DFT results

- ZrS$_{2}$Br$_{2}$ (P-1, triclinic): PET-OMAD-S+D3(BJ) (machine-learned potential) shear modulus (VRH average) 16.87 GPa, Young's modulus E in the Hill approximation 42.12 GPa, Poisson's ratio (Voigt–Reuss–Hill average) 0.248
- AgSCO$_{3}$F$_{3}$ (R-3, rhombohedral): r2SCAN+D4 (remark: doubtful: it includes the strain energy of another functional's geometry) formation energy from the elements -1.4 eV per atom
- Zr6FeNi (Fmmm): r2SCAN meta-GGA calculated band gap E$_{g}$ 0.0 eV
- ordered Rb$_{0.5}$K$_{1.5}$SnI$_{6}$ (P1, triclinic): rSCAN calculated band gap E$_{g}$ 1.1 eV
- RbAg$_{2}$Cl$_{3}$ (010) (Immm, orthorhombic), 8.2 Å thick layer: r2SCAN meta-GGA E$_{surf}$ 0.2 J/m^2
- Zr$_{4}$RhGe (100) (I422, tetragonal), 9.8 Å thick layer: HISS+SOC near-Fermi-level density of states (DOS, window half-width ≈ 0.2 eV) 0.775 states/eV per atom
- In$_{5}$N$_{2}$P$_{2}$Sb (100) (I-4m2, tetragonal), 7.8 Å thick layer: DFT (PBEsol) E$_{surf}$ 0.5 J/m^2
- CoNiCu2 (P3m1): r2SCAN meta-GGA near-Fermi-level density of states (DOS, window half-width ≈ 0.2 eV) 0.678 states/eV per atom, Fermi-surface average of v$_{F}$ 4.077 10⁵ m/s, spin polarization near the Fermi level -56.99 %, shear modulus (VRH average) 73.56 GPa, Young's modulus E in the Hill approximation 195.0 GPa, elastic stiffness c11 320.8 GPa
- YMn2Si2 (I4/mmm), Mo_Mn, substituted fraction x = 1/10: DFT (PBEsol) near-Fermi-level density of states (DOS, window half-width ≈ 0.4 eV) 0.600 states/eV per atom, spin polarization near the Fermi level -1.08 %, net spin magnetisation per cell 15.26 Bohr magnetons, maximum site-projected spin moment 1.792 Bohr magnetons
- YAgPb$_{2}$S$_{4}$ (P2/m, monoclinic): DFT (PBEsol) (remark: doubtful) electron effective mass 0.33 mₑ
- Sc$_{4}$SnC$_{2}$Se (P-6m2, hexagonal): r2SCAN meta-GGA cell length a 3.443 Å, c-axis length 13.56 Å
- MgCN$_{2}$ (110) (I-42d, tetragonal), 15.8 Å thick layer: r2SCAN meta-GGA (remark: doubtful: the cells may differ in a second way, such as a distortion that only some of them made, so their differences needn't come from the stated change) conduction band minimum below the vacuum level 2.0 eV
- Si$_{2}$CGe (110) (Fmm2, orthorhombic), 8.1 Å thick layer: HSE06 hybrid DFT IP 4.7 eV
- LaZrN$_{2}$ (R-3m, rhombohedral): DFT-LDA near-Fermi-level density of states (DOS, window half-width ≈ 0.4 eV) 0.284 states/eV per atom
- Sc$_{2}$Mn$_{3}$Fe (P6$_{3}$/mmc, hexagonal), neutral antisite manganese on the iron sublattice, 36-atom supercell, elemental reference states: r2SCAN meta-GGA (remark: doubtful) defect formation enthalpy ΔH$_{f}$ -3.0 eV
- Hf4VC5, (001) film, about 11 Å thick ({100} on the underlying cubic axes): DFT (PBEsol) calculated band gap E$_{g}$ 0.0 eV
- ordered LaAs$_{0.5}$Sb$_{0.5}$ (110) (P4/mmm, tetragonal), 9.4 Å thick layer: r2SCAN meta-GGA E$_{surf}$ 0.6 J/m^2
- ordered Mg$_{2}$Si$_{0.25}$Sn$_{0.75}$ (Pm-3m, cubic), substitutional indium impurity at the tin site, 1 of 6 replaced: r2SCAN+SOC ΔE$_{sub}$ 0.7 eV
- Gd$_{2}$GeO$_{5}$ (P2$_{1}$/c, monoclinic), substitutional rhodium impurity at the germanium site, 1 of 4 replaced: HSE06 hybrid DFT calculated highest occupied to lowest unoccupied eigenvalue gap 2.366 eV, net spin magnetisation per cell 57 Bohr magnetons, maximum site-projected spin moment 6.850 Bohr magnetons
- Cu$_{3}$ScIn$_{2}$O$_{6}$ (C2/m, monoclinic): MACE-MPA-0 (machine-learned potential) shear modulus (VRH average) 33.68 GPa, Young's modulus E in the Hill approximation 92.39 GPa, ω$_{max}$(Γ) of the simulation cell 614.8 cm-1, enthalpy of mixing ΔH$_{mix}$ from the R-3m end members CuInO$_{2}$ and CuScO$_{2}$ 21.27 meV per atom, Poisson's ratio (Voigt–Reuss–Hill average) 0.371, isotropic aggregate V$_{P}$ 5.455 km s⁻¹
- Ca$_{6}$Ag$_{16}$N (Im-3m, cubic), substitutional hafnium impurity at the calcium site, 1 of 12 replaced: r2SCAN meta-GGA ΔE$_{sub}$ 1.1 eV
- Ru2Co3Ni2 (R3m), (11-20) surface, 6.4 Å film: DFT (PBEsol) work function φ 4.6 eV
- In$_{2}$NP (Pmm2, orthorhombic), neutral vacant indium site (next to 4 P), 24-atom supercell, elemental reference states: PET-OMat-S (machine-learned potential) defect formation enthalpy ΔH$_{f}$ 1.8 eV
- TiTa2Ru6Al3 (P-3m1): PET-OMat-S (machine-learned potential) compression modulus 222 GPa